With LDA, we obtain for polar orthorhombic (Pca21) HfO2 with Te on 12.5% of the cation sites (stress-free, one quasi-random Hf28Te4O64 cell) a direction-averaged clamped-strain static permittivity of 24.9, a static dielectric constant for E ∥ a (long axis), clamped cell of 24.8, a b-axis static k value at fixed strain of 26.9 and a static dielectric constant along the polar c axis at fixed strain of 23.0.
With HSE06, we obtain for a dangling bond of Ge3≡Ge• type near the Ge(001)/GeO$_{2}$ interface (depth in Ge = 0.8 Å, relative to interface 1) (remark: one site in one model; one charge is only metastable; this method failed its lab check on Si and SiC) a thermodynamic charge-state transition energy (+1/0) from the top of the germanium valence band of -0.39 eV, a thermodynamic transition level (+1/0), energy below the conduction band minimum of Ge of 1.06 eV, a (+1/0) charge transition level above the a-GeO$_{2}$ VBM of 3.16 eV and a separation between the amorphous GeO$_{2}$ conduction-band edge and the +1/0 trap level, E$_{C}$ − E$_{t}$ of 2.03 eV.
With ωB97M-V//ωB97X-D3(BJ), we obtain for bond cleavage in isolated GeH$_{2}$(CO)⁻ giving GeH$_{2}$⁻ + CO (remark: not checked against measurements) an energy of dissociation at 0 K of 0.17 eV.
Calculations on the reaction N-H* + MoCl5 → N-MoCl4* + HCl at a full inhibitor layer of butylamine (bound by BuNH2 → C4H11N*; 1.7 per nm²), less one molecule per cell, on amorphous Si$_{3}$N$_{4}$ film surface with NH$_{2}$ and NH site densities of 4.3 and 4.3 nm⁻², respectively (surface cell area 1.16 nm²) with optB88-vdW//r2SCAN+rVV10 (remark: not checked against measurements; an unconfirmed saddle; its edge-sharing tetrahedra may be unusually reactive; one patch of a glass that a learned potential made; the slab has a lower form) yield an apparent barrier (transition state vs. separated reactants) of -1.59 eV, a surface reaction barrier starting from the adsorbed state of 0.40 eV and a shift of the transition-state energy by the inhibitor, inhibited less uninhibited surface, each at its best site of -0.57 eV.
Calculations on the reaction O-H* + SiH3(NiPr2) → O-SiH2(NiPr2)* + H2 (first ligand exchange) on α-cristobalite SiO2(101) with 4.9 single silanols per nm² (1.63 nm² cell) with r2SCAN+rVV10 yield an E$_{HOMO}$ (slab, vs. vacuum, before reaction) of -8.31 eV, an energy of the slab's lowest unoccupied state relative to the vacuum level before reaction of -1.60 eV and an outward dipole change Δμ per cell (TS − initial surface) of 0.38 e Å.
With binary-encounter-Bethe (BEB) theory on Hartree-Fock orbitals with an ωB97M-V threshold, we obtain for gaseous ZrCl(OMe)2 (name: chlorodimethoxozirconium) (remark: not checked against measurements; Hartree-Fock's electronic state may differ from DFT's) a Maxwellian electron-impact ionization rate coefficient at T$_{e}$ = 2 eV of 7.7e-16 m³/s, a Maxwellian electron-impact ionization rate coefficient at T$_{e}$ = 3 eV of 4.2e-15 m³/s, a Maxwellian electron-impact ionization rate coefficient at T$_{e}$ = 5 eV of 2.3e-14 m³/s and a Maxwellian electron-impact ionization rate coefficient at T$_{e}$ = 10 eV of 1.1e-13 m³/s.
Calculations on a free-standing (111) film of 10 cation layers cut from polar orthorhombic (Pca21) ZrO2 (polar axis c, with 1 × (F⁻ added on the positive face and O replaced by F on the negative face) per 46 Å² cell) with r2SCAN+rVV10 (remark: not checked against measurements; the k-mesh can miss a band edge) yield an ionization energy at the positive polar face of 7.16 eV, an ionization potential of the negatively polarized surface of 6.75 eV, an electron affinity of the positive polar surface of 3.15 eV, an EA of the negatively polarized surface of 2.73 eV and a calculated energy band gap (counting any surface states) of 4.02 eV.
Calculations on an α-In$_{2}$Se$_{3}$/α-In$_{2}$Se$_{3}$ bilayer (top layer fourfold side up, bottom layer fourfold side down) undergoing interlayer translation from AbBcA BaCcB to AbBcA CbAaC (anion sites in capitals, lowest plane first, at a biaxial strain of +4%) with optB86b-vdW (remark: not checked against measurements) yield an in-plane lattice parameter a constrained to the monolayer value with the stated strain applied of 4.209 Å, a single-layer 2D elastic constant C$_{11}$ of 49.6 N/m and a single-layer 2D elastic constant C$_{12}$ of 18.8 N/m.
With DD-RSH-CAM, we obtain for a Si substitutional on Se in sphalerite zinc(II) selenide a nearest-neighbor Si-Zn distance (charge state 0) of 2.39 Å, an off-center displacement of Si (charge state 0) of 0.09 Å, a nearest-neighbor Si-Zn distance (charge state -1) of 2.33 Å, an off-center displacement of Si (charge state -1) of 0.10 Å, a nearest-neighbor Si-Zn distance (charge state -2) of 2.30 Å and an off-center displacement of Si (charge state -2) of 0.05 Å.
With rev-vdW-DF2//r2SCAN+rVV10, we obtain for atomic N adsorbed on clean Ge(100)-p(2×2) with buckled dimers (adsorbate density 0.78 nm^-2) (remark: the same calculation in r2SCAN+rVV10 missed its lab check; the gap nearly closes, so it's sensitive to the cell and method; a bond of the surface opens) an energy of adsorption, negative when adsorption is favorable of -4.21 eV and an adsorption energy relative to ½ N$_{2}$ of 0.94 eV.
Calculations on the fcc Ir(111) / 6 atomic planes of Ta-terminated anti-CdI2-type Ta2N(0001) / fcc Ir(111) junction (bottom-to-top order, 9:7:9 commensurate interface supercell (surface cells per layer), max. strain 0.2%, layer-to-layer twist of close-packed rows 19°, then 19°, top and bottom electrodes aligned) with r2SCAN + Landauer transport (remark: this method missed its lab check on sharp joins of pure metals; an idealized interface) yield an areal resistance of 1.30 fΩ m², an average electron reflection coefficient of 71.2 % and an area-normalized Landauer conductance of 0.5471 ×10¹⁵ S/m².
With r2SCAN-D4//ωB97X-D3(BJ), we obtain for the electron-induced heterolytic cleavage RuF(CO) → Ru(CO)⁺ + F⁻ in the gas phase (remark: not checked against measurements) a thermodynamic threshold (T = 0 K) of 8.93 eV.
Calculations on Ruddlesden-Popper Sr5Ti4O13 ((001) film at +2% biaxial strain, space group Cmc21, the ideal Ruddlesden-Popper cell's axes a ≤ b, single domain at 0 K and fixed strain) with LDA (remark: the same calculation in r2SCAN+rVV10 missed its lab check; the cell is polar, so this may be a frozen ferroelectric's response) yield a ⟨ε$_{s}$⟩ of 78.9, a total (electronic + ionic) out-of-plane dielectric constant of 33.7, a static κ along the a axis of 102, a static permittivity ε$_{b}$ of 102 and a total (ionic + electronic) dielectric constant in the c direction of 33.7.
With PBE0-D3(BJ)//ωB97X-D3(BJ), we obtain for neutral loss of SiH$_{3}$O on electron ionization of gaseous TaCl$_{4}$(OSiH$_{3}$) (products: TaCl$_{4}$⁺ + SiH$_{3}$O + 2 e⁻) (remark: not checked against measurements) a thermodynamic threshold (T = 0 K) of 11.74 eV.
With rev-vdW-DF2, we obtain for NH$_{2}$ on Ru(10$\bar{1}$5) a net atoms-in-molecules (AIM) charge of the adsorbate of -0.34 e, an adsorbate-induced work function change, one adsorbate per 1.35 nm² of -0.28 eV and a highest harmonic vibrational frequency of the adsorbate of 3452 1/cm.
Calculations on an O atom (bonded to 1 In and 3 Zn; 3.68 Å from the defect) at an O vacancy (charge +2; the missing O was bonded to 1 Ga and 2 Zn; nearest metals Zn at 2.4 Å, Ga at 2.5 Å, Zn at 2.7 Å, Zn at 3.0 Å and Zn at 3.4 Å) in amorphous In-Ga-Zn oxide (In:Ga:Zn = 5:1:3) with r2SCAN (remark: such values missed their lab check; a learned potential made the glass; includes a lasting rearrangement of the glass) yield a nuclear quadrupole coupling constant C_Q of ¹⁷O of 4.08 MHz and an EFG asymmetry parameter η of 0.85.
Calculations on the gas-phase reaction Zr(NEt2)4 → Zr(NHEt)(NEt2)3 + C2H4 with transition-state theory on ωB97M(2)//PBE0-D3(BJ) (remark: not checked against measurements) yield a log10 of the high-pressure-limit rate constant in s⁻¹ at 200 °C of -16.7, a log10 of the high-pressure-limit rate constant in s⁻¹ at 300 °C of -11.5 and a log10 of the high-pressure-limit rate constant in s⁻¹ at 400 °C of -7.8.
With r2SCAN on HSE06 geometries, we obtain for the complex formed by a missing N atom and a C substitutional on N in sinoite (disilicon dinitride oxide) (charge +3, spin 1/2, about C1 symmetry, nucleus: Si with 1 O at 1.56 Å, 1 N at 1.64 Å and 1 C at 1.75 Å, 1.75 Å from the atom with the most spin) (remark: the isotropic part lacks core polarization) a Fermi-contact hyperfine coupling a for silicon-29 of 57.5 MHz and a ²⁹Si dipolar hyperfine coupling T (A∥ = a$_{iso}$ + 2T) of -2.51 MHz.
Calculations on an O atom (bonded to 1 In, 1 Ga and 1 Zn; to 2 In and 1 Ga without the defect; 3.28 Å from the defect) at an O vacancy holding one H (charge -1; as H on metal; the missing O was bonded to 1 In and 3 Zn; nearest metals Zn at 1.7 Å, Zn at 1.9 Å, Zn at 2.6 Å, In at 3.1 Å and Ga at 3.3 Å) in InGaZnO$_{4}$ in the amorphous state with LAK on r2SCAN geometries (remark: such values missed their lab check; a learned potential made the glass; metals trap two of the electrons, and in HSE06 such forms are almost never as stable as charge +1) yield a nuclear quadrupole coupling constant C_Q of ¹⁷O of -3.50 MHz.
With transition-state theory on HSE06-D3(BJ)//r2SCAN+rVV10, we obtain for the reaction C6H11O* + H* → C6H12O at a full inhibitor layer of 3-hexyne (bound by hexyne + H* → C6H11*; 2.5 per nm²) on OH-terminated amorphous HfO$_{2}$ (6.7 OH nm⁻²) (surface cell area 1.19 nm²) (remark: r2SCAN+rVV10 missed its lab check on layers' densities and losses; one patch of a glass that a learned potential made) a forward activation energy from the Arrhenius equation at 250 °C of 0.61 eV, a 250 °C rate constant in the forward direction, as log10(k/s⁻¹) of 7.7, a log10 k$_{r}$ (reverse reaction, k$_{r}$ in s⁻¹) at 250 °C of 11.9, an Arrhenius activation energy for desorption of the gaseous product at 250 °C of 1.24 eV and a log10 k$_{des}$ (k$_{des}$ in s⁻¹) for the gaseous product at 250 °C of 6.1.
Calculations on BaCuBi in P63/mmc (r2SCAN structure) with r2SCAN + Boltzmann transport with a constant mean free path (remark: this method missed its lab check; without dispersion, so weakly bound layers or chains may lie too far apart; its Fermi surface is small, so slight doping could change this greatly; it has a gap, or nearly one, in some functional, so may be no metal; the bands' parts of the mean Hall coefficient nearly cancel, so unequal scattering could change even its sign; so anisotropic that a polycrystal's value can lie far from the mean) yield a 295 K ordinary Hall coeff. (low field, B along a, − for electrons, + for holes) of 6.34 ×10⁻¹⁰ m³/C, an ordinary weak-field Hall coefficient at 295 K with the field along the c axis (negative for electron-like carriers) of 1370 ×10⁻¹⁰ m³/C and an orientationally averaged weak-field ordinary Hall coefficient at 295 K of 461 ×10⁻¹⁰ m³/C.
With r2SCAN ΔSCF on r2SCAN+rVV10 geometries, we obtain for a surface Ru atom (bonded to 6 Al and 4 Ru, and to Mo of the adsorbate; 0.2 Å below the adsorbate-free surface's top heavy atom) beside reacted MoF6 (split into F5Mo (on Al and Ru) and F (on Al and Ru)) on bare RuAl(110) (coverage 1.00 per nm²) (remark: its lab check passed, but had no case like this; other products may be lower) a ΔE$_{B}$(Ru 3d5/2) relative to the substrate line of 0.84 eV, a Ru 3d5/2 BE shift from the substrate line (initial-state part only) of 0.76 eV and a final-state (screening) contribution to the Ru 3d5/2 binding energy shift from the substrate line of 0.08 eV.
Calculations on a C atom (bonded to H and 2 C, and to Co of the surface; one of 2 alike) of intact adsorbed pyrrole on pristine Co(0001) (1.19 nm⁻² coverage) with r2SCAN ΔSCF on r2SCAN+rVV10 geometries (remark: not checked against measurements) yield a core-level C 1s binding-energy shift (relative to C bonded to H and 2 C in gaseous pyrrole, after adding the adsorbate-free surface's work function) of -0.48 eV, an initial-state part of the C 1s shift (relative to C bonded to H and 2 C in gaseous pyrrole, after adding the adsorbate-free surface's work function) of 2.71 eV and a final-state (screening) part of the C 1s shift (relative to C bonded to H and 2 C in gaseous pyrrole, after adding the adsorbate-free surface's work function) of -3.19 eV.
With optB88-vdW//rev-vdW-DF2, we obtain for adsorbed MoOCl$_{4}$ on Mo(110) with preadsorbed Cl at 5.3 atoms/nm² (supercell area of 1.12 nm²) (remark: the same calculation in rev-vdW-DF2 missed its lab check on clean surfaces; the layer rearranges into a higher form than its reference, and a lower one may exist; it may split as it lands) an E$_{ad}$ (negative = bound) of -4.48 eV.
Calculations on the complex formed by H at an interstitial site and In at a substitutional site in diamond cubic elemental silicon in Fd$\bar{3}$m, No. 227 (charge 0, atom: Si with 3 Si at 2.33 Å and 1 In at 2.51 Å, 2.5 Å from the defect) with PBEsol ΔSCF on r2SCAN geometries (remark: such values missed their lab check; one k-point can split like atoms by about 0.3 eV; the frozen core may make Si's shifts 10 to 20% too large) yield a Si 2p core-level shift relative to the perfect crystal of -0.40 eV.
Calculations on a Re substitutional on Ga in hexagonal gallium(III) nitride with DD-RSH-CAM yield an emission linewidth at 300 K for hole capture by the +1 charge state of 0.51 eV.
Calculations on gaseous WS (name: tungsten monosulfide) with ωB97X-D3(BJ) (remark: a ground state's spin is unsure) yield a zero-point energy of 0.038 eV and a harmonic wave number ν̃_harm of 614 1/cm.
With PBEsol, we obtain for W-for-Al substitution at the Σ5 (310)[001] symmetric tilt grain boundary in RhAl of CsCl type (area per solute atom of 0.84 nm²) (remark: not checked against measurements) a ΔW$_{sep}$ per solute atom (Rice-Wang), solute at the most stable site of either fracture surface, negative for embrittlement of 0.01 eV.
Calculations on an inhibitor layer of (dimethylamino)trimethylsilane (bound by SiMe3(NMe2) + H* → SiC3H9* + C2H7N) on OH-terminated a-MoO$_{3}$ (4.1 OH/nm²) as a model for molybdenum native oxide (surface cell area 1.46 nm²) with optB88-vdW//r2SCAN+rVV10 (remark: r2SCAN+rVV10 missed its lab check on layers' densities and losses; one patch of a glass that a learned potential made) yield an incremental reaction energy per molecule from 0 to 0.7 molecules per nm² of -1.31 eV, an incremental reaction energy per molecule from 0.7 to 1.4 molecules per nm² of -1.01 eV, an incremental reaction energy per molecule from 1.4 to 2 molecules per nm² of -0.90 eV, an incremental reaction energy per molecule from 2 to 2.7 molecules per nm² of -0.89 eV and an incremental reaction energy per molecule from 2.7 to 3.4 molecules per nm² of -0.44 eV.
Calculations on gaseous RuCl2(CO)3 (name: tricarbonyldichlororuthenium) with ωB97M-V//ωB97X-D3(BJ) (remark: not checked against measurements) yield a first vertical ionization energy of 9.77 eV, an adiabatic ionization energy of 9.28 eV, a vertical EA of 2.28 eV, an AEA of 2.76 eV and an anion vertical detachment energy of 3.19 eV.
Calculations on the gas-phase ion-pair formation e⁻ + Mo(PhEt)(CO) → Mo(CO)⁻ + PhEt⁺ + e⁻ (PhEt: ethylbenzene) with B2GP-PLYP-D3(BJ)//ωB97X-D3(BJ) (remark: not checked against measurements; the double hybrid and the other functionals disagree; a ground state's spin is unsure) yield a thermodynamic threshold (T = 0 K) of 11.28 eV.
With RPBE//r2SCAN+rVV10, we obtain for the reaction O-H* + (O)2Ti(OiPr)2* → (O)3Ti(OiPr)* + iPrOH (later ligand exchange; following O-H* + Ti(OiPr)4 → O-Ti(OiPr)3* + iPrOH and then O-H* + O-Ti(OiPr)3* → (O)2Ti(OiPr)2* + iPrOH; the grafted Ti is bonded to two O of the surface) on hydroxylated anatase TiO2(001), with 4.7 terminal OH per nm² (1.28 nm² cell) (remark: not checked against measurements) a ΔE$_{r}$ at the best site identified, products at infinite separation of 0.56 eV.